First-principles data

FrNO2 [P3121] | r2SCAN shifted to the HSE06 gap | long-wavelength limit of the optical refractive index n∞ 1.63 | high-frequency dielectric constant ε∞ 2.65 | index of refraction at 589 nm 1.65 | Δn (long-wavelength limit) 0.114 | optical birefringence at 589 nm 0.123 | reciprocal dispersive power 43
TlGeAsO4 [P21/m] | r2SCAN+rVV10 shifted to the HSE06 gap | long-wavelength limit of the optical refractive index n∞ 1.91 | high-frequency dielectric constant ε∞ 3.64 | index of refraction at 589 nm 1.96 | Δn (long-wavelength limit) 0.018 | optical birefringence at 589 nm 0.018 | reciprocal dispersive power 25
NaAl2O6P [C2/c] | r2SCAN shifted to the HSE06 gap | long-wavelength limit of the optical refractive index n∞ 1.56 | high-frequency dielectric constant ε∞ 2.44 | index of refraction at 589 nm 1.57 | Δn (long-wavelength limit) 0.013 | optical birefringence at 589 nm 0.014 | reciprocal dispersive power 81
K2SrNpS4 [P2/m] | r2SCAN+rVV10 shifted to the HSE06 gap | long-wavelength limit of the optical refractive index n∞ 2.08 | high-frequency dielectric constant ε∞ 4.33 | index of refraction at 589 nm 2.18 | Δn (long-wavelength limit) 0.156 | optical birefringence at 589 nm 0.206 | threshold energy for direct absorption of 1 per micrometer 2.68 eV
Gd6IrO12 [R-3] | r2SCAN shifted to the HSE06 gap | long-wavelength limit of the optical refractive index n∞ 2.26 | high-frequency dielectric constant ε∞ 5.11 | index of refraction at 589 nm 2.62 | Δn (long-wavelength limit) 0.006 | optical birefringence at 589 nm 0.229 | threshold energy for direct absorption of 1 per micrometer 2.12 eV
In2S3 [Cmc21] | r2SCAN+rVV10 shifted to the HSE06 gap | long-wavelength limit of the optical refractive index n∞ 2.51 | high-frequency dielectric constant ε∞ 6.29 | index of refraction at 589 nm 2.70 | Δn (long-wavelength limit) 0.128 | optical birefringence at 589 nm 0.104 | threshold energy for direct absorption of 1 per micrometer 2.43 eV [expt.: In2S3 (β, I41/amd): electronic permittivity 6.5 (300 K, n-type); In2S3 (γ, P-3m1): refractive index 3.06 (300 K, As-doped)]
Sr3Te2O9 [P63/mmc] | r2SCAN shifted to the HSE06 gap | long-wavelength limit of the optical refractive index n∞ 1.85 | high-frequency dielectric constant ε∞ 3.43 | index of refraction at 589 nm 1.88 | Δn (long-wavelength limit) 0.015 | optical birefringence at 589 nm 0.016 | reciprocal dispersive power 44
Sm(NH2SO3)3·H2O [P-1] | r2SCAN+rVV10 shifted to the HSE06 gap | long-wavelength limit of the optical refractive index n∞ 1.61 | high-frequency dielectric constant ε∞ 2.59 | index of refraction at 589 nm 1.62 | Δn (long-wavelength limit) 0.031 | optical birefringence at 589 nm 0.032 | reciprocal dispersive power 75